DFT results

Task: estimate the r²SCAN result for La$_{3}$Fe (Cmcm).
Answer: electrons per atom (filled shells, La 5d) 2.4, band centre from the Fermi level (filled shells, La 5d) -1.18 eV, electrons per atom (filled shells, La 4f) 0.1, band centre from the Fermi level (filled shells, La 4f) -0.93 eV, electrons per atom (filled shells, Fe 3d) 6.7 and band centre from the Fermi level (filled shells, Fe 3d) -2.34 eV

Task: estimate the r²SCAN result for La$_{4}$RuPt (C2/c).
Answer: electrons per atom (filled shells, La 5d) 2.1, band centre from the Fermi level (filled shells, La 5d) -1.85 eV, electrons per atom (filled shells, La 4f) 0.2, band centre from the Fermi level (filled shells, La 4f) -2.08 eV, electrons per atom (filled shells, Ru 4d) 7.4 and band centre from the Fermi level (filled shells, Ru 4d) -2.36 eV

Q: What does r²SCAN give for ScMn$_{2}$Pd$_{8}$ (C2/m)?
A: The electrons per atom (filled shells, Sc 3d) is 1.6, the band centre from the Fermi level (filled shells, Sc 3d) is -2.86 eV, the electrons per atom (filled shells, Mn 3d) is 5.4, the band centre from the Fermi level (filled shells, Mn 3d) is -3.31 eV, the electrons per atom (filled shells, Pd 4d) is 9.4 and the band centre from the Fermi level (filled shells, Pd 4d) is -2.86 eV.

Task: estimate the r2SCAN+U result for NaCo2F5 (Cmcm).
Answer: electrons per atom (filled shells, Co 3d) 7.1, band centre from the valence band top (filled shells, Co 3d) -2.07 eV, electrons per atom (filled shells, F 2p) 5.8 and band centre from the valence band top (filled shells, F 2p) -3.82 eV

Q: What does r²SCAN give for hexagonal YInO$_{3}$ (P6$_{3}$cm)?
A: The electrons per atom (filled shells, Y 4d) is 1.1, the band centre from the valence band top (filled shells, Y 4d) is -2.02 eV, the electrons per atom (filled shells, In 5s) is 0.6, the band centre from the valence band top (filled shells, In 5s) is -4.66 eV, the electrons per atom (filled shells, In 5p) is 0.7 and the band centre from the valence band top (filled shells, In 5p) is -2.82 eV.

Q: What does r²SCAN give for CrB-type ScGa?
A: The electrons per atom (filled shells, Sc 3d) is 1.7, the band centre from the Fermi level (filled shells, Sc 3d) is -1.40 eV, the electrons per atom (filled shells, Ga 4s) is 1.1, the band centre from the Fermi level (filled shells, Ga 4s) is -6.41 eV, the electrons per atom (filled shells, Ga 4p) is 2.6 and the band centre from the Fermi level (filled shells, Ga 4p) is -2.20 eV.

Task: estimate the r2SCAN+rVV10 result for Na$_{3}$PuSb$_{2}$Te$_{6}$ (C2/m).
Answer: electrons per atom (filled shells, Te 5s) 1.8, band centre from the valence band top (filled shells, Te 5s) -10.64 eV, electrons per atom (filled shells, Te 5p) 4.6 and band centre from the valence band top (filled shells, Te 5p) -2.07 eV

Q: What does r2SCAN+rVV10 give for SiCl$_{2}$ (C2/c)?
A: The electrons per atom (filled shells, Si 3p) is 2.3, the electrons per atom (filled shells, Cl 3p) is 5.3 and the band centre from the valence band top (filled shells, Cl 3p) is -3.08 eV.

Q: What does r2SCAN+rVV10 give for Ag$_{2}$CuRhCl$_{6}$ (P1)?
A: The electrons per atom (filled shells, Ag 4d) is 9.9, the band centre from the valence band top (filled shells, Ag 4d) is -2.31 eV, the electrons per atom (filled shells, Cu 3d) is 9.7, the band centre from the valence band top (filled shells, Cu 3d) is -0.93 eV, the electrons per atom (filled shells, Rh 4d) is 7.7 and the band centre from the valence band top (filled shells, Rh 4d) is -2.60 eV.

Task: estimate the r2SCAN+rVV10 result for Rb$_{6}$OTe$_{2}$ (P$\bar{3}$m1).
Answer: electrons per atom (filled shells, Te 5p) 5.3 and band centre from the valence band top (filled shells, Te 5p) -0.78 eV

Task: estimate the r²SCAN result for Mo$_{2}$NiP$_{3}$ (C2/m).
Answer: electrons per atom (filled shells, Mo 4d) 5.4, band centre from the Fermi level (filled shells, Mo 4d) -3.20 eV, electrons per atom (filled shells, Ni 3d) 8.8, band centre from the Fermi level (filled shells, Ni 3d) -2.54 eV, electrons per atom (filled shells, P 3p) 3.5 and band centre from the Fermi level (filled shells, P 3p) -4.54 eV

Q: What does r2SCAN+rVV10 give for K2CuAuBr6 (I4/mmm)?
A: The electrons per atom (filled shells, K 3p) is 6.0, the band centre from the valence band top (filled shells, K 3p) is -13.50 eV, the electrons per atom (filled shells, Cu 3d) is 9.6, the band centre from the valence band top (filled shells, Cu 3d) is -1.98 eV, the electrons per atom (filled shells, Au 5d) is 9.3 and the band centre from the valence band top (filled shells, Au 5d) is -4.19 eV.

Q: What does r²SCAN give for La$_{2}$PdIn (P4/mmm)?
A: The electrons per atom (filled shells, La 5d) is 2.1, the band centre from the Fermi level (filled shells, La 5d) is -1.95 eV, the electrons per atom (filled shells, La 4f) is 0.2, the band centre from the Fermi level (filled shells, La 4f) is -1.60 eV, the electrons per atom (filled shells, Pd 4d) is 9.2 and the band centre from the Fermi level (filled shells, Pd 4d) is -3.23 eV.

Task: estimate the r²SCAN result for Sc4RuIn3 (P4/mmm).
Answer: electrons per atom (filled shells, Sc 3d) 1.9, band centre from the Fermi level (filled shells, Sc 3d) -1.80 eV, electrons per atom (filled shells, Ru 4d) 7.4, band centre from the Fermi level (filled shells, Ru 4d) -2.33 eV, electrons per atom (filled shells, In 5s) 1.2 and band centre from the Fermi level (filled shells, In 5s) -6.03 eV

Task: estimate the r2SCAN+rVV10 result for MnMoSe4 (Cm).
Answer: electrons per atom (filled shells, Mn 3d) 5.5, band centre from the valence band top (filled shells, Mn 3d) -3.34 eV, electrons per atom (filled shells, Mo 4d) 5.1, band centre from the valence band top (filled shells, Mo 4d) -3.08 eV, electrons per atom (filled shells, Se 4p) 4.3 and band centre from the valence band top (filled shells, Se 4p) -3.44 eV

Task: estimate the r²SCAN result for LiCu3MnS4 (P-43m).
Answer: electrons per atom (filled shells, Cu 3d) 9.6, band centre from the Fermi level (filled shells, Cu 3d) -2.44 eV, electrons per atom (filled shells, Mn 3d) 5.5, band centre from the Fermi level (filled shells, Mn 3d) -2.96 eV, electrons per atom (filled shells, S 3p) 4.9 and band centre from the Fermi level (filled shells, S 3p) -3.83 eV